Computed values

* Na2In2Sb7As (space group P2_1/m, monoclinic), temperature: 600, bands: hse06, carriers: electrons, doping: 19: strained cells' stresses (r²SCAN) longitudinal elastic stiffness given to AMSET 41 GPa
* MgHg2ZnTe4 (space group I-42m, tetragonal), temperature: 600, bands: hse06, carriers: holes, doping: 19: strained cells' stresses (r²SCAN+rVV10) longitudinal elastic stiffness given to AMSET 64 GPa
* CdZnSb2 (space group P2_12_12_1, orthorhombic), temperature: 600, bands: hse06, carriers: electrons, doping: 19: strained cells' stresses (r²SCAN+rVV10) longitudinal elastic stiffness given to AMSET 87 GPa
* Cs4CdGa12Sb6P4 (space group Cm): strained cells' stresses (r²SCAN) longitudinal elastic stiffness given to AMSET 103 GPa
* ZnSb2 (space group P4_12_12, tetragonal), temperature: 900, bands: hse06, carriers: electrons, doping: 19: strained cells' stresses (r²SCAN) longitudinal elastic stiffness given to AMSET 77 GPa
* CdZnSb4 (space group P2_1/c, monoclinic): strained cells' stresses (r²SCAN+rVV10) longitudinal elastic stiffness given to AMSET 69 GPa
* Ag4WO5 (space group I-4, tetragonal), temperature: 600, bands: hse06, carriers: holes, doping: 19: strained cells' stresses (r²SCAN+U) longitudinal elastic stiffness given to AMSET 44 GPa
* Tl4Si2Te5Se (space group P-1): strained cells' stresses (r²SCAN+rVV10) longitudinal elastic stiffness given to AMSET 39 GPa
* SrGe2As2 (space group P4_2mc, tetragonal), temperature: 300, bands: hse06, carriers: holes, doping: 19: strained cells' stresses (r²SCAN) longitudinal elastic stiffness given to AMSET 89 GPa
* BaSe2 (space group C2/c, monoclinic), temperature: 600, bands: hse06, carriers: electrons, doping: 19: strained cells' stresses (r²SCAN+rVV10) longitudinal elastic stiffness given to AMSET 53 GPa
* CdAs2Cl2 (space group R-3m), temperature: 900, bands: hse06, carriers: electrons, doping: 19: strained cells' stresses (r²SCAN+D4) longitudinal elastic stiffness given to AMSET 40 GPa
* CdInGaSnO6 (space group R3, rhombohedral), temperature: 300, bands: hse06, carriers: electrons, doping: 19: strained cells' stresses (r²SCAN) longitudinal elastic stiffness given to AMSET 278 GPa
* rhombohedral LaWN3, temperature: 600, bands: hse06, carriers: holes, doping: 19: strained cells' stresses (r²SCAN) longitudinal elastic stiffness given to AMSET 258 GPa
* AuGaSe2 (space group Ibam, orthorhombic), temperature: 600, bands: hse06, carriers: holes, doping: 19: strained cells' stresses (r²SCAN+rVV10) longitudinal elastic stiffness given to AMSET 53 GPa
* Na2Ni3O7 (space group P-1, triclinic), temperature: 600, bands: hse06, carriers: holes, doping: 19: strained cells' stresses (r²SCAN+U+rVV10) longitudinal elastic stiffness given to AMSET 157 GPa
* Mg2HgTe3 (space group P3_1, trigonal), temperature: 900, bands: hse06, carriers: holes, doping: 19: strained cells' stresses (r²SCAN) longitudinal elastic stiffness given to AMSET 56 GPa
* WMoO6 (space group Pc, monoclinic), temperature: 900, bands: hse06, carriers: electrons, doping: 19: strained cells' stresses (r²SCAN) longitudinal elastic stiffness given to AMSET 97 GPa
* Y2Mo4O15 (space group P2_1/c, monoclinic): strained cells' stresses (r²SCAN) longitudinal elastic stiffness given to AMSET 85 GPa
* AgCdInS3 (space group Cm): strained cells' stresses (r²SCAN+rVV10) longitudinal elastic stiffness given to AMSET 80 GPa
* 3C-SiC (space group F-43m, cubic), temperature: 300, carriers: electrons, doping: 19: r2SCAN longitudinal elastic stiffness given to AMSET 498 GPa
* NaSb5Te8 (space group P2/m, monoclinic), temperature: 600, bands: hse06, carriers: holes, doping: 19: strained cells' stresses (r²SCAN+rVV10) longitudinal elastic stiffness given to AMSET 50 GPa
* SnSb2Te4 (space group P6_3mc, hexagonal), temperature: 600, bands: hse06, carriers: holes, doping: 19: strained cells' stresses (r²SCAN+rVV10) longitudinal elastic stiffness given to AMSET 59 GPa
* Cd2SbAs (space group P21/c), temperature: 600, bands: hse06, carriers: holes, doping: 19: strained cells' stresses (r²SCAN+rVV10) longitudinal elastic stiffness given to AMSET 85 GPa
* K2GaAlSn4 (space group P2_1, monoclinic), temperature: 900, bands: hse06, carriers: electrons, doping: 19: strained cells' stresses (r²SCAN) longitudinal elastic stiffness given to AMSET 78 GPa
* NaYSnTe3 (space group Imm2, orthorhombic), temperature: 600, bands: hse06, carriers: holes, doping: 19: strained cells' stresses (r²SCAN+rVV10) longitudinal elastic stiffness given to AMSET 67 GPa
* AgCu3O2 (space group Ibam), temperature: 900, bands: hse06, carriers: electrons, doping: 19: strained cells' stresses (r²SCAN+U) longitudinal elastic stiffness given to AMSET 112 GPa
* PdS2 (space group P21/c), temperature: 600, bands: hse06, carriers: electrons, doping: 19: strained cells' stresses (r²SCAN+rVV10) longitudinal elastic stiffness given to AMSET 85 GPa
* Hg2W3MoSe6S2 (space group R-3m, rhombohedral): strained cells' stresses (r²SCAN+rVV10) longitudinal elastic stiffness given to AMSET 83 GPa
* Cu2CdO4 (space group I4_1/a, tetragonal), temperature: 900, bands: hse06, carriers: electrons, doping: 19: strained cells' stresses (r²SCAN) longitudinal elastic stiffness given to AMSET 224 GPa
* β-AgBiSe2: strained cells' stresses (r²SCAN) longitudinal elastic stiffness given to AMSET 88 GPa
* chalcopyrite CuBTe2, temperature: 900, bands: hse06, carriers: electrons, doping: 19: strained cells' stresses (r²SCAN) longitudinal elastic stiffness given to AMSET 138 GPa
* PbSnGe2Te4 (space group R3m, rhombohedral), temperature: 600, bands: hse06, carriers: electrons, doping: 19: strained cells' stresses (r²SCAN+rVV10) longitudinal elastic stiffness given to AMSET 65 GPa